{"compound": "ordered In0.5Ga0.5S", "system": "two-dimensional structure, under an in-plane biaxial strain of +3%", "method": "HSE06@PBE", "calculated smallest valence-to-conduction band gap at the same k-point [eV]": 2.424}
{"compound": "ordered PbS0.5Se0.5", "space_group": "P2/m", "system": "+1% (010) biaxial strain", "method": "DFT-PBEsol", "lattice parameter a [angstrom]": 7.423, "lattice parameter b [angstrom]": 4.213, "cell length c [angstrom]": 10.50, "mass per unit volume [g/cc]": 7.972, "average nearest-neighbour interatomic distance [angstrom]": 2.989, "shortest bond length from Se to its first coordination sphere [angstrom]": 3.029}
{"compound": "VPt3SSe7", "space_group": "P3m1", "method": "PBE+D3(BJ)", "DOS near EF (about ±0.4 eV) [states/eV per atom]": 0.372, "spin polarisation near the Fermi level [%]": 56.06, "largest local magnetic moment (spin contribution) [μ_B]": 1.428}
{"compound": "HfVO4", "space_group": "Cmmm", "system": "+1.6% uniaxial strain parallel to [100]", "method": "DFT-PBEsol", "DOS near EF (about ±0.2 eV) [states/eV per atom]": 0.609, "spin polarisation near the Fermi level [%]": 100, "largest local magnetic moment (spin contribution) [μ_B]": 1.022, "ΔE vs. the undeformed cell [meV atom⁻¹]": 2.945, "uniaxial stress (tension positive) [GPa]": 5.307}
{"compound": "Ti3Co2Ni2Si5", "space_group": "Pmm2", "system": "+1% (001) biaxial strain", "method": "DFT-PBEsol", "DOS near EF (about ±0.4 eV) [states/eV per atom]": 0.421}
{"compound": "YCo2Si2", "space_group": "I4/mmm", "method": "DFT-r2SCAN", "calculated energy gap [eV]": 0.0}
{"compound": "holmium arsenide (HoAs)", "space_group": "Fm-3m", "method": "DFT-PBEsol", "remark": "not the ground state", "magnetic moment [Bohr magnetons per atom]": 1.9}
{"compound": "HfTaNbC3", "space_group": "I4mm", "method": "SevenNet-l3i5 (machine-learned potential)", "frequency of the lowest Γ-point optical mode (negative values denote imaginary frequencies) [cm⁻¹]": 108.4}